Task: estimate the PET-OMat-S (machine-learned potential) result for SiO2 (Cc) (+2% uniaxial strain along [010]).
Answer: total energy per atom referenced to zero strain 0.662 meV atom⁻¹ and applied uniaxial stress (σ > 0 for tension) 0.646 GPa

Q: What does MACE-MPA-0 (machine-learned potential) give for PdNiIn3 (P3m1) (+1.5% uniaxial strain along [11-20])?
A: The total energy per atom referenced to zero strain is 1.263 meV atom⁻¹ and the applied uniaxial stress (σ > 0 for tension) is 1.389 GPa.

Q: What does EAM (force field) give for Co3Ni4Cu3 (P3m1) (-1% biaxial strain in the (0001) plane)?
A: The total energy per atom referenced to zero strain is 2.546 meV atom⁻¹ and the average in-plane normal stress (+ tensile, − compressive) is -3.707 GPa.

Q: What does r2SCAN meta-GGA give for a sheet of ZrTiS2Se2 (+1% uniaxial strain along a shortest lattice vector)?
A: The total energy per atom referenced to zero strain is 0.671 meV atom⁻¹ and the 2D uniaxial stress σ (positive in tension) is 0.722 N/m.

Q: What does PET-OMat-S (machine-learned potential) give for CePd2Si2 (I4/mmm) (-2.4% biaxial strain in the (001) plane)?
A: The total energy per atom referenced to zero strain is 8.945 meV atom⁻¹ and the average in-plane normal stress (+ tensile, − compressive) is -3.512 GPa.

Q: What does DFT (PBEsol) give for Zr2PbSiO8 (I-4m2) (+2.4% uniaxial strain along [001])?
A: The total energy per atom referenced to zero strain is 6.563 meV atom⁻¹ and the applied uniaxial stress (σ > 0 for tension) is 6.989 GPa.

Q: What does PET-MAD-S 1.6 (machine-learned potential) give for Ti3Mo5N8 (Pmm2) (+3% uniaxial strain along [001])?
A: The total energy per atom referenced to zero strain is 9.141 meV atom⁻¹ and the applied uniaxial stress (σ > 0 for tension) is 9.957 GPa.

Q: What does EAM (force field) give for NiFe (R-3m) (+1.5% biaxial strain in the (0001) plane)?
A: The total energy per atom referenced to zero strain is 4.948 meV atom⁻¹ and the average in-plane normal stress (+ tensile, − compressive) is 4.500 GPa.

Q: What does PET-OMAD-S (machine-learned potential) give for CdZn5O6 (Cm) (+2% uniaxial strain along [100], other dimensions held)?
A: The total energy per atom referenced to zero strain is 2.782 meV atom⁻¹ and the applied uniaxial stress (σ > 0 for tension) is 3.598 GPa.

Q: What does DFT (PBE) give for NbNO (I41md) (+2% uniaxial strain along [110])?
A: The total energy per atom referenced to zero strain is 2.879 meV atom⁻¹ and the applied uniaxial stress (σ > 0 for tension) is 3.536 GPa.

Q: What does rev-vdW-DF2 give for WMoSeTe3 (P3m1) (-2% biaxial strain in the (0001) plane)?
A: The total energy per atom referenced to zero strain is 10.67 meV atom⁻¹ and the average in-plane normal stress (+ tensile, − compressive) is -3.596 GPa.

Task: estimate the SevenNet-l3i5 (machine-learned potential) result for Ba3HfTi2O9 (P4/mmm) (+2.25% shear strain between [100] and [001]).
Answer: total energy per atom referenced to zero strain 2.190 meV atom⁻¹ and shearing stress 2.283 GPa

Task: estimate the PET-OMat-S+D3(BJ) (machine-learned potential) result for TaNbP2 (Pc) (+1% biaxial strain in the (001) plane).
Answer: total energy per atom referenced to zero strain 4.070 meV atom⁻¹ and average in-plane normal stress (+ tensile, − compressive) 4.023 GPa

Task: estimate the r2SCAN meta-GGA result for Sc5AlN6 (C2/m) (+1.5% uniaxial strain along [100]).
Answer: total energy per atom referenced to zero strain 2.985 meV atom⁻¹ and applied uniaxial stress (σ > 0 for tension) 6.124 GPa

Task: estimate the MACE-MPA-0 (machine-learned potential) result for PtNi3SiGe3 (Pm) (+4.5% shear strain between [100] and [010]).
Answer: total energy per atom referenced to zero strain 7.656 meV atom⁻¹ and shearing stress 3.830 GPa

Q: What does MACE-MPA-0 (machine-learned potential) give for lutetium disilicate (Lu2Si2O7) (Fd-3m) (+0.5% uniaxial strain along [110])?
A: The total energy per atom referenced to zero strain is 0.216 meV atom⁻¹ and the applied uniaxial stress (σ > 0 for tension) is 1.401 GPa.